{"compound": "tricarbonyl(1,3-cyclohexadiene)ruthenium adsorbed on bare θ-TaN(0001), ending in Ta", "system": "coverage 1.12 per nm², intact", "method": "vdW-DF2", "remark": "the surface is metastable, as it has a lower form", "shortest interfacial C-Ta bond, adsorbate C to substrate Ta [Å]": 2.19}